tetragonal BeZnSnSiP₄ in I4̄, #82
functional: MGGAC
hole eff. mass (directional harmonic avg.): 0.304 m0

AuAsO2 in P21/m
functional: OFR2
hole eff. mass (directional harmonic avg.): 0.973 m0

hexagonal Cs₂Ag₂SeTe in P6̄m2, #187
functional: SCAN+rVV10
remark: doubtful: the gap is so narrow that the bands may be inverted
hole eff. mass (directional harmonic avg.): 0.140 m0

Zr2TiSiO8 in C222
functional: DFT-PBEsol
remark: doubtful
hole eff. mass (directional harmonic avg.): 3.118 m0

rhombohedral MgCd₄Se₃Te₂ in R3m, #160
functional: AM05
hole eff. mass (directional harmonic avg.): 0.227 m0

rhombohedral LuScIn₂N₄ in R3̄m, #166
functional: DFT-r2SCAN
hole eff. mass (directional harmonic avg.): 0.423 m0

rhombohedral Cs₂TaNbO₆ in R3m, #160
functional: DFT (LDA)
hole eff. mass (directional harmonic avg.): 1.417 m0

monoclinic InAl₂GaO₆ in Cm, #8
functional: DFT (LDA)
hole eff. mass (directional harmonic avg.): 2.224 m0

rhombohedral ZnAl₂TiO₆ in R3, #146
functional: DFT (LDA)
hole eff. mass (directional harmonic avg.): 1.562 m0

cubic BaSrCrTaO₆ in F4̄3m, #216
functional: DFT-r2SCAN
remark: not the ground state; doubtful
hole eff. mass (directional harmonic avg.): 2.736 m0

tetragonal CaSnO₂S in P4mm, #99
functional: WC
remark: doubtful
hole eff. mass (directional harmonic avg.): 1.150 m0

orthorhombic Rb₃NaCuI₅ in Imm2, #44
functional: DFT-r2SCAN
hole eff. mass (directional harmonic avg.): 1.180 m0
highest Γ-point phonon frequency of the simulation cell: 208.4 cm⁻¹

tetragonal Ba₂OPo in P4/nmm, #129
functional: r2SCAN+D4
hole eff. mass (directional harmonic avg.): 0.633 m0

monoclinic Te₃SeO₈ in C2, #5
functional: r2SCAN+D3(BJ)-ATM
hole eff. mass (directional harmonic avg.): 2.430 m0

rhombohedral Na₂Li₂SrP₂ in R3̄m, #166
functional: SG4
remark: doubtful
hole eff. mass (directional harmonic avg.): 0.391 m0

orthorhombic Rb₂AgSb in Cmcm, #63
functional: rev-vdW-DF2
remark: doubtful
hole eff. mass (directional harmonic avg.): 2.509 m0

trigonal CsRbCd₂P₂ in P3̄m1, #164
functional: DFT-PBEsol
hole eff. mass (directional harmonic avg.): 0.077 m0
shear modulus (VRH average): 20.44 GPa
Young's modulus (Voigt–Reuss–Hill average): 50.65 GPa
elastic stiffness coefficient c11: 87.93 GPa
elastic stiffness coefficient c12: 32.50 GPa

rhombohedral SnCdHg₃S₅ in R3m, #160
functional: DFT-r2SCAN
remark: doubtful
hole eff. mass (directional harmonic avg.): 1.113 m0

tetragonal Fr₂CdH₄ in I4/mmm, #139
functional: DFT-PBEsol
hole eff. mass (directional harmonic avg.): 0.970 m0
shear modulus (VRH average): 10.53 GPa
Young's modulus (Voigt–Reuss–Hill average): 26.01 GPa
elastic stiffness coefficient c11: 33.00 GPa
elastic stiffness coefficient c12: 12.51 GPa

InAl3Sb2As2 in R3m
functional: DFT-PBEsol
remark: doubtful: the gap is so narrow that the bands may be inverted
hole eff. mass (directional harmonic avg.): 0.105 m0

cubic Ag₃VTe₄ in P4̄3m, #215
functional: DFT-PBEsol
hole eff. mass (directional harmonic avg.): 0.416 m0
shear modulus (VRH average): 8.62 GPa
Young's modulus (Voigt–Reuss–Hill average): 22.83 GPa
elastic stiffness coefficient c11: 38.29 GPa
elastic stiffness coefficient c12: 13.21 GPa

orthorhombic Zr₃Mn₃Co₃Si₂Ge in Imm2, #44
functional: DFT-r2SCAN
remark: doubtful
hole eff. mass (directional harmonic avg.): 0.513 m0

rhombohedral Al₄GaPAs₄ in R3m, #160
functional: DFT-r2SCAN
hole eff. mass (directional harmonic avg.): 0.247 m0
shear modulus (VRH average): 46.88 GPa
Young's modulus (Voigt–Reuss–Hill average): 117.2 GPa
elastic stiffness coefficient c11: 149.4 GPa
elastic stiffness coefficient c12: 47.17 GPa

trigonal ScAl₃Ga₂N₆ in P3m1, #156
functional: DFT-r2SCAN
hole eff. mass (directional harmonic avg.): 0.746 m0

tetragonal NaLiTe in P4₂/mmc, #131
functional: DFT (LDA)
hole eff. mass (directional harmonic avg.): 0.549 m0

orthorhombic SnZn₃SSe₃ in Pmm2, #25
functional: vdW-DF3-opt2
remark: doubtful: the gap is so narrow that the bands may be inverted
hole eff. mass (directional harmonic avg.): 0.805 m0

triclinic NaZnCdAlSe₃S in P1, #1
functional: DFT-HSE06
remark: doubtful
hole eff. mass (directional harmonic avg.): 0.481 m0

RbInGeBr6 in P312
functional: DFT-PBEsol
remark: doubtful
hole eff. mass (directional harmonic avg.): 6.273 m0

triclinic LiGaGeSeS₃ in P1, #1
functional: DFT-r2SCAN
remark: doubtful
hole eff. mass (directional harmonic avg.): 0.712 m0

tetragonal RbNaTe in P4/nmm, #129
functional: DFT-PBEsol
remark: doubtful
hole eff. mass (directional harmonic avg.): 0.957 m0

hexagonal B₄AsP₃ in P6₃mc, #186
functional: DFT-PBEsol
hole eff. mass (directional harmonic avg.): 0.345 m0
shear modulus (VRH average): 154.3 GPa
Young's modulus (Voigt–Reuss–Hill average): 351.7 GPa
elastic stiffness coefficient c11: 390.5 GPa
elastic stiffness coefficient c12: 62.80 GPa
elastic stiffness coefficient c13: 28.29 GPa

LiTlCl2 in Cmcm
functional: r2SCAN+rVV10+SOC
hole eff. mass (directional harmonic avg.): 1.098 m0